Simulation summary

crystal; symmetry; case; theory; remark; result
the gas-phase dissociation PtMe(cod) → PtMe + cod; -; cod: 1,5-cyclooctadiene; ωB97M-V//ωB97X-D3(BJ); not checked against measurements; bond strength (BDE, 0 K) 2.03 eV
the aqueous cleavage of the Si-Si bond of SiH2(OH)-SiH2F (a cluster model of silicon) by OH⁻; -; 3 further explicit waters, etchant at 1 mol/L, associative path; ωB97M-V/C-PCM//B3LYP-D4; "this method missed its lab check; the change with temperature is unreliable"; decadic logarithm of the Eyring–Polanyi rate per bond in s⁻¹ at 80 °C with etchant at 1 mol dm⁻³ 6.7
reaction CH* → C* + H* on Si-terminated PtSi(011) (axes b < a < c); -; -; harmonic transition-state theory on RPBE//rev-vdW-DF2; the surface itself rearranges; "log10 of the rate constant of the forward reaction in s⁻¹ at 200 °C -8.9; log10 of the rate constant of the forward reaction in s⁻¹ at 300 °C -5.0; log10 of the rate constant of the forward reaction in s⁻¹ at 400 °C -2.3; log10(k_rev/s⁻¹) at 300 °C, per site at unit coverages -0.4"
AlN (aluminum nitride); P63mc; Al PKA, wurtzite structure, bonded to 4 N, 192-atom cell at 0 K, kicked along [0.78 0.11 -0.89 -1], 52° from pointing at a bonded neighbour, on a line that passes 1.0 Å from the Al atom 4.2 Å ahead, one trajectory after a recoil of 42.8 eV; PBEsol on r²SCAN geometries; not checked against measurements; total formation energy of the relaxed residual defects 10.88 eV
amorphous GaZnO_x (Ga/Zn = 5/1); -; "O atom (neighbours Ga at 1.83 Å (which has 5 O), Ga at 1.90 Å (4 O), Zn at 1.99 Å (4 O); 1.79 Å from the defect) at an O vacancy holding one H (charge -1; as H on metal; the missing O was bonded to 2 Ga and 2 Zn; nearest metals Ga at 1.4 Å, Ga at 1.7 Å, Ga at 2.1 Å, Ga at 3.0 Å and Ga at 3.6 Å)"; r²SCAN; "such values missed their lab check; a learned potential made the glass; metals trap two of the electrons, and in HSE06 such forms are almost never as stable as charge +1"; "¹⁷O quadrupolar coupling constant C_Q 4.79 MHz; ηQ 0.34"
PHF2⁻(g) → PF2⁻(g) + H(g); -; -; ωB97M-V//ωB97X-D3(BJ); "not checked against measurements; the ion is at best metastable"; dissociation energy at 0 K 2.38 eV
single W atom on freestanding 1H-WSe2 monolayer with an Se divacancy formed by removing the top and bottom Se atoms of one column; -; -; r²SCAN+rVV10; "not checked against measurements; assumes that the spin changes freely; leaving the opening costs more"; trans-sheet penetration energy barrier measured from the as-landed position 1.85 eV
clean surface of InGaZnO4 in the amorphous phase; -; "surface O atom (bonded to 2 Ga, and to Si of the adsorbate; 0.4 Å below the adsorbate-free surface's top heavy atom) beside reacted SiMe3Cl (split into C3H9Si (on O) and Cl (on Zn)), coverage 0.86 per nm²"; HSE06 ΔSCF on r²SCAN+rVV10 geometries; "its lab check passed, but had no case like this; one small patch, and a learned potential made the glass; other products may be lower"; "BE(O 1s) relative to E_vac of the surface prior to adsorption (single-line experimental calibration) 538.05 eV; O 1s CLS relative to the substrate component 2.01 eV"
diamond cubic silicon; Fd-3m; Be interstitial, net spin 1 μB at charge +1 and 0 μB at charge 0, in a metastable form at charge 0; HSE; such barriers missed their lab check, and real ones can be far lower; "Marcus activation energy for electron capture by the defect in charge state +1 0.17 eV; classical barrier for hole capture at charge state 0 (configuration-coordinate diagram) 1.73 eV"
O vacancy decorated with H and F near the interface of amorphous Al2O3 on amorphous InGaZnO4; -; 0.4 Å into the amorphous Al2O3 from interface 2; HSE; one site in one model; net spin magnetic moment in charge state 0 0.00 μ_B
gaseous C2F4⁺; -; doublet, cation of: tetrafluoroethylene; ωB97X-D3(BJ); -; "Hirshfeld partial charge on each fluorine atom 0.09 e; Hirshfeld partial charge on each carbon atom 0.31 e; Hirshfeld spin population per F atom 0.09; Hirshfeld spin population per C atom 0.31"
InP (indium phosphide); F-43m; under a constant hydrostatic tension of 2 GPa, in tension along [111], other stresses relaxed, stress and strain counted from the hydrostatic state; r²SCAN; -; "interatomic distance of the most elongated In-P neighbor pair at 0% strain in tension 2.584 Å; interatomic distance of the most elongated In-P neighbor pair at 1% strain in tension 2.599 Å; interatomic distance of the most elongated In-P neighbor pair at 2.5% strain in tension 2.621 Å; interatomic distance of the most elongated In-P neighbor pair at 5% strain in tension 2.665 Å; interatomic distance of the most elongated In-P neighbor pair at 7.5% strain in tension 2.719 Å; interatomic distance of the most elongated In-P neighbor pair at 10% strain in tension 2.780 Å"
Al-terminated RuAl(100) with one Ru atom 1.3 Å below the surface replaced by Nb; -; -; RPBE on rescaled rev-vdW-DF2 geometries; the same calculation in rev-vdW-DF2 missed its lab check on pure metals; "formation energy of substitutional Nb on the Ru site (referenced to the elemental solids) 1.43 eV; seg. energy (ref. like site at depth 4.3 Å, negative favors this site) 0.95 eV"
uncoated TiN(100) substrate; -; ordered monolayer of the phosphonic acid C6H7O3P (R-PO(OH)2 → RPO3* + H2, R = phenyl), 3.2 molecules per nm², 2 per cell; rev-vdW-DF2; this kind of calculation missed its lab check; monolayer thickness (top atom of the uncoated surface to top atom of the molecules, excluding H) 7.0 Å
rupture of the Si–O bond of Si(OH)2F-OSi(OH)3 (a molecular model of SiO2) by F⁻-assisted water attack in aqueous medium; -; 3 further explicit waters, etchant at 1 mol/L, associative path; PBE0-D3(BJ)/SMD//B3LYP-D4; this method missed its lab check; "Gibbs energy change ΔG for forming the prereaction complex from the separated reactants at 25 °C -21.1 kJ/mol; G(first intermediate, adduct) − G(separated reactants) at 25 °C 15.8 kJ/mol; relative free energy of the second transition structure (H transfer) at 25 °C, with the sum of the isolated reactants set to zero 25.3 kJ/mol; relative free energy at 25 °C of the adduct formed as the second intermediate, with the sum of the isolated reactants set to zero 19.8 kJ/mol; Gibbs energy ΔG at 25 °C of transition state 3 (silicon–oxygen bond cleavage accompanied by hydrogen transfer) referenced to infinitely separated reactants 45.4 kJ/mol; free energy of the product complex with respect to the isolated reactants at 25 °C -2.9 kJ/mol"
Si2N2O; Cmc21; vacancy of N next to interstitial H, charge +1, spin 1/2, about C1 symmetry, nucleus: Si with 1 H at 1.55 Å, 1 O at 1.59 Å and 2 N at 1.69 to 1.71 Å, 3.52 Å from the atom with the most spin, mean of 2 alike; PBEsol on HSE06 geometries; this charge is never the stable one; N↑ − N↓ in the atom's Voronoi cell 0.110 electrons
surface reaction C6H6(ads) + O(ads) → cyclo[CCHCHCHCHCH](ads) + OH(ads) on Ru(10-15); -; -; harmonic transition-state theory on r²SCAN+rVV10//rev-vdW-DF2; the same calculation in rev-vdW-DF2 missed its lab check on barriers; "log10 k_fwd (s⁻¹ per site, unit coverages) at 200 °C -1.2; log10 k_fwd (s⁻¹ per site, unit coverages) at 300 °C 1.2; log10 k_fwd (s⁻¹ per site, unit coverages) at 400 °C 2.9; log10(k_rev/s⁻¹) at 300 °C, per site at unit coverages 1.3"
gas-phase dissociation FeCpEt(CO) → FeCp(CO) + C2H5; -; -; r²SCAN-D4//ωB97X-D3(BJ); "not checked against measurements; the double hybrid and the other functionals disagree; a ground state's spin is unsure"; bond strength (BDE, 0 K) 1.93 eV
isolated neutral H–Ca diatomic system; -; lowest electronic state found; scalar-relativistic r²SCAN; -; "energy of the HOMO with the atoms 1.2 Å apart -3.03 eV; energy of the HOMO with the atoms 1.3 Å apart -3.07 eV; energy of the HOMO with the atoms 1.4 Å apart -3.12 eV; energy of the HOMO with the atoms 1.5 Å apart -3.18 eV"
a-SiO2 with an OH site density of 4.1 sites/nm²; -; "reaction O-[C8H11O2Si]* + HfCl4 → O-HfCl3* + [C8H11O2Si]Cl at a full inhibitor layer of trimethoxy(phenyl)silane (bound by SiPh(OMe)3 + H* → SiC8H11O2* + CH4O; 2.1 per nm²), 1.45 nm² cell"; optB88-vdW//r²SCAN+rVV10; "not checked against measurements; one patch of a glass that a learned potential made; the slab has a lower form"; "transition-state level, with the zero of energy at the separated reactants 1.10 eV; activation barrier from the adsorbed state 2.48 eV; reaction energy before product desorption, relative to the separated reactants 0.14 eV; reaction energy between isolated reactants and isolated products 1.10 eV"
Gd-doped tetragonal (P42/nmc) ZrO2 with Gd on 6.25% of cation sites and compensating vacancies on 1.56% of O sites; -; clamped to the polar phase's (111) plane at -3% biaxial strain, in its own lowest orientation, one quasi-random Zr30Gd2O63 cell; GGA-PBEsol; "the same calculation in r2SCAN+rVV10 missed its lab check; the tetragonal cell is distorted, and is tetragonal only on average"; energy relative to the antipolar Pbca film -44.5 meV per formula unit
β-Si3N4(0001) surface terminated with 6.0 NH2 and 6.0 NH per nm²; -; band of the symmetric C-H stretch of CH3 bonded to Si (2 modes per cell) at the reacting site after the step N-H* + SiMe3Cl → N-SiMe2Cl* + CH4, 1.5 nm² cell; r²SCAN+rVV10; "not checked against measurements; the product may have lower forms"; absolute IR intensity A per cell (E-field perpendicular to the surface) 3.5 km/mol
a-Ta2O5 with an OH site density of 4.7 sites/nm²; -; 3-hexyne adsorbed, 1.27 nm² cell; optB88-vdW//r²SCAN+rVV10; "not checked against measurements; one patch of a glass that a learned potential made; the slab has a lower form"; E_ads of the molecule (negative = bound) -1.10 eV
the reaction HfCl3* → HfCl2* + Cl* on Hf/N-terminated HfN(100); -; -; rev-vdW-DF2; the program warned about an electronic state; "TS Hf···Cl distance (bond cleavage) 3.42 Å; rigid-slab imaginary frequency at the first-order saddle point, given as a positive number 64 cm^-1; net atomic Bader charges summed over the adsorbate in the transition state -0.94 e; ΔZPE‡ (forward) -0.01 eV"
W(CO)3⁻ + NH3⁺ ion-pair channel of gas-phase W(CO)3(NH3) under electron impact; -; -; PBE0-D3(BJ)//ωB97X-D3(BJ); not checked against measurements; Eth (thermochemical, 0 K) 9.80 eV
α-arsenic tritelluride; C2/m; Cr-for-As substitution, on the 4i site with 6 Te neighbours at a mean 2.87 Å; DD-RSH-CAM; "a charge may not be stable; this method missed its lab check"; "highest stable charge state 0.00 e; lowest stable charge state q -1 e"
gaseous Ni(CO)3(CNMe); -; name: tricarbonyl(methyl isocyanide)nickel; ωB97M-V//ωB97X-D3(BJ); the ion is at best metastable; "carbon 2p content of the orbital containing the added electron in the relaxed negative ion 66 %; nitrogen 2p content of the orbital containing the added electron in the relaxed negative ion 10 %; oxygen 2p content of the orbital containing the added electron in the relaxed negative ion 8 %; carbon 2s content of the orbital containing the added electron in the relaxed negative ion 4 %; weight of the relaxed anion's excess-electron orbital outside the span of the occupied free-atom shells 5 %; excess-electron orbital RMS radius (optimised anion) 2.2 Å"
SiClI2* dissociation into SiClI* and I* on the Si-terminated C49-TiSi2(021) surface (a < c < b); -; -; r²SCAN+rVV10//rev-vdW-DF2; "the same calculation in rev-vdW-DF2 missed its lab check; the surface itself rearranges; an adsorbate has partly split; the barrier may be far too high, as the path may not begin at the reactant's lowest pose"; intrinsic activation energy of the surface step, from the adsorbed reactant 0.39 eV
amorphous InZnO_x (In/Zn = 1/5); -; O atom (bonded to 3 In and 1 Zn at 2.14 to 2.26 Å), defect-free, quenched sample 2; HSE06 on r²SCAN geometries; "such values missed their lab check; a learned potential made the glass"; ¹⁷O quadrupolar coupling constant C_Q 3.45 MHz
the gas-phase dissociation AlCl(NMe2)2 → Al(NMe2)2 + Cl; -; -; B2GP-PLYP-D3(BJ)//ωB97X-D3(BJ); not checked against measurements; bond strength (BDE, 0 K) 5.21 eV
the gas-phase dissociative electron attachment e⁻ + SnCpMe3 → SnMe3⁻ + Cp; -; -; B2GP-PLYP-D3(BJ)//ωB97X-D3(BJ); not checked against measurements; Eth (thermochemical, 0 K) 1.00 eV
gas-phase reaction WO2I → WOI + O; -; -; a collision-limit estimate on PBE0-D3(BJ) with Lindemann falloff; not checked against measurements; log10 of the upper-bound rate coefficient in s⁻¹ (300 °C, 100 Pa N2 buffer gas) -45.8